DFT results

Within r²SCAN, the (1 0 0) face of Co3Ni (I4/mmm) (3.5 Å slab) is found to have a magnetic moment of 1.7 μ_B/atom.

Within MS1, V2Fe3S4 (Cm) (remark: doubtful) is found to have a magnetic moment of 0.4 μ_B/atom.

The (1 0 0) face of YMn2B2 (I4/mmm) (5.1 Å slab) was studied in PBEsol, where its magnetic moment equals 0.7 μ_B/atom.

The (11-20) surface of RhCo3Ni2 (P3m1) (6.3 Å film) was studied in PBEsol, where its magnetic moment equals 1.2 μ_B/atom.

The (0 1 0) face of PtNi2 (C2/m) (5.5 Å slab) was studied in r²SCAN, where its magnetic moment equals 0.7 μ_B/atom.

Within HSE06, the (1 1 0) face of Fe5Pt2Pd2Ni (P4mm) (7.5 Å slab) is found to have a magnetic moment of 1.9 μ_B/atom.

Within vdW-DF, Co6Pd (I4/mmm) is found to have a magnetic moment of 1.5 μ_B/atom.

Within HSE06, NaCl-type NpTe is found to have a magnetic moment of 2.2 μ_B/atom.